DFT results

| Compound | Symmetry | Case | Method | Remark | Result |
|---|---|---|---|---|---|
| FeRhPdZn (110) | No. 216 | 4.2 Å thick layer | DFT (PBEsol) | - | density of electronic states g(E) within roughly 0.2 eV on either side of the Fermi level 0.753 states/eV per atom; spin polarisation near the Fermi level -54.73 %; largest atomic spin magnetic moment 3.240 Bohr magnetons |
| Zr2Nb | - | film with its surfaces parallel to the (100) planes, about 8 Å thick, with tantalum in place of the outermost niobium | hybrid DFT (HSE06) | - | density of electronic states g(E) within roughly 0.2 eV on either side of the Fermi level 1.021 states/eV per atom |
| Ti2CrCN2 | Immm | (010) surface, 8.3 Å film | HISS | - | density of electronic states g(E) within roughly 0.2 eV on either side of the Fermi level 0.116 states/eV per atom; spin polarisation near the Fermi level -18.33 %; largest atomic spin magnetic moment 3.046 Bohr magnetons |
| Heusler ZrNi2In (110) | - | 8.8 Å thick layer | DFT (r2SCAN) | - | density of electronic states g(E) within roughly 0.2 eV on either side of the Fermi level 0.665 states/eV per atom |
| MnFe4Ni5 (110) | No. 83 | 11.7 Å thick layer | r²SCAN+rVV10 | - | density of electronic states g(E) within roughly 0.2 eV on either side of the Fermi level 0.601 states/eV per atom; spin polarisation near the Fermi level -52.03 %; largest atomic spin magnetic moment 3.665 Bohr magnetons |
| ScNi2B2C (scandium nickel borocarbide) | No. 139 | (100) surface, 6.7 Å thick layer | DFT (PBEsol) | - | density of electronic states g(E) within roughly 0.2 eV on either side of the Fermi level 0.568 states/eV per atom |
| LaAu2GaSi | No. 129 | - | DFT (PBEsol) | - | density of electronic states g(E) within roughly 0.2 eV on either side of the Fermi level 0.352 states/eV per atom; VRH shear modulus G 46.37 GPa; E_Hill 122.3 GPa; elastic stiffness coefficient c11 180.9 GPa; elastic stiffness coefficient c12 60.62 GPa; elastic stiffness coefficient c13 97.82 GPa |
| TaSe2 (tantalum(IV) selenide) | No. 166 | two-dimensional crystal, layer count 2 | LDA+SOC | - | density of electronic states g(E) within roughly 0.2 eV on either side of the Fermi level 0.601 states/eV per atom |
| Mg3Y3Rh2Zn (10-10) | No. 189 | 19.2 Å thick layer | DFT (r2SCAN) | - | density of electronic states g(E) within roughly 0.2 eV on either side of the Fermi level 0.651 states/eV per atom |
| Zr4InSiC2 (11-20) | No. 187 | 6.6 Å thick layer | r²SCAN+D3(BJ) | - | density of electronic states g(E) within roughly 0.2 eV on either side of the Fermi level 0.610 states/eV per atom |
| Nb2WCN2 | No. 187 | - | DFT (r2SCAN) | - | density of electronic states g(E) within roughly 0.2 eV on either side of the Fermi level 0.241 states/eV per atom |
| YAuCuIn | - | (110) film, about 10 Å thick | rev-vdW-DF2 | doubtful | density of electronic states g(E) within roughly 0.2 eV on either side of the Fermi level 0.538 states/eV per atom |
| DyAl | Pm-3m | (110) surface, 5.0 Å film | BEEF-vdW | - | density of electronic states g(E) within roughly 0.2 eV on either side of the Fermi level 3.630 states/eV per atom; spin polarisation near the Fermi level -83.04 %; largest atomic spin magnetic moment 4.433 Bohr magnetons |
| NbSn3S8 | P2/m | sheet, 2 layers | mTASK | doubtful: the cells may differ in a second way, such as a distortion that only some of them made, so their differences needn't come from the stated change | density of electronic states g(E) within roughly 0.2 eV on either side of the Fermi level 0.163 states/eV per atom |
| Cs2OsCl6 | Fm-3m | (111) surface, 11.7 Å film | AM05 | - | density of electronic states g(E) within roughly 0.2 eV on either side of the Fermi level 0.781 states/eV per atom; spin polarisation near the Fermi level -99.98 %; largest atomic spin magnetic moment 1.379 Bohr magnetons |
| UAg2Tl2Se4 | No. 12 | - | DFT (PBEsol) | - | density of electronic states g(E) within roughly 0.2 eV on either side of the Fermi level 0.801 states/eV per atom; spin polarisation near the Fermi level 98.94 %; largest atomic spin magnetic moment 1.896 Bohr magnetons |
| Y2ZrZn3 (10-10) | No. 164 | 12.6 Å thick layer | DFT (r2SCAN) | - | density of electronic states g(E) within roughly 0.2 eV on either side of the Fermi level 0.937 states/eV per atom |
| TiNbMoCo (010) | No. 44 | 6.4 Å thick layer | AM05 | - | density of electronic states g(E) within roughly 0.2 eV on either side of the Fermi level 1.355 states/eV per atom |
| PdIn (100) | No. 12 | 17.7 Å thick layer | hybrid DFT (HSE06) | - | density of electronic states g(E) within roughly 0.2 eV on either side of the Fermi level 0.370 states/eV per atom |
| BaPdInSn2 (100) | No. 107 | 4.8 Å thick layer | DFT-LDA | doubtful | density of electronic states g(E) within roughly 0.2 eV on either side of the Fermi level 0.531 states/eV per atom |
| RuNi (11-20) | No. 156 | 6.6 Å thick layer | hybrid DFT (HSE06) | - | density of electronic states g(E) within roughly 0.2 eV on either side of the Fermi level 0.794 states/eV per atom |
| LaScGa2 (110) | No. 225 | 12.5 Å thick layer | hybrid DFT (HSE06) | - | density of electronic states g(E) within roughly 0.2 eV on either side of the Fermi level 0.462 states/eV per atom |
| RhPdZnGa (110) | No. 99 | 12.9 Å thick layer | HSE12 | - | density of electronic states g(E) within roughly 0.2 eV on either side of the Fermi level 0.216 states/eV per atom |
| Hf2TaMoSi2 | Pmc21 | (010) surface, 16.5 Å film | DFT (r2SCAN) | - | density of electronic states g(E) within roughly 0.2 eV on either side of the Fermi level 0.425 states/eV per atom |
| Ag2CuAl2 (11-20) | No. 160 | 8.6 Å thick layer | WC | - | density of electronic states g(E) within roughly 0.2 eV on either side of the Fermi level 0.344 states/eV per atom |
| RhPt (110) | No. 141 | 5.4 Å thick layer | HSE12s | - | density of electronic states g(E) within roughly 0.2 eV on either side of the Fermi level 1.077 states/eV per atom |
| MnIr4 (001) | No. 87 | 7.6 Å thick layer | hybrid DFT (HSE06) | not the ground state | density of electronic states g(E) within roughly 0.2 eV on either side of the Fermi level 0.582 states/eV per atom; spin polarisation near the Fermi level 25.01 %; largest atomic spin magnetic moment 4.501 Bohr magnetons |
| Ti2Ru3Ni2Al3 | P4mm | (110) surface, 8.5 Å film | r²SCAN+rVV10 | - | density of electronic states g(E) within roughly 0.2 eV on either side of the Fermi level 0.511 states/eV per atom |
| MgAg2Cu | No. 139 | - | DFT (r2SCAN) | - | density of electronic states g(E) within roughly 0.2 eV on either side of the Fermi level 0.277 states/eV per atom; average Fermi velocity 12.95 10⁵ m/s |
| MnNi2Zn | No. 225 | - | DFT (r2SCAN) | - | density of electronic states g(E) within roughly 0.2 eV on either side of the Fermi level 0.285 states/eV per atom; average Fermi velocity 7.084 10⁵ m/s; spin polarisation near the Fermi level 12.43 %; largest atomic spin magnetic moment 3.729 Bohr magnetons |
| InSnSb (11-20) | No. 156 | 4.3 Å thick layer | DFT-LDA | - | density of electronic states g(E) within roughly 0.2 eV on either side of the Fermi level 0.300 states/eV per atom |
| Mg2IrZn2 | C2/c | (001) surface, 9.9 Å film | hybrid DFT (HSE06) | - | density of electronic states g(E) within roughly 0.2 eV on either side of the Fermi level 0.266 states/eV per atom |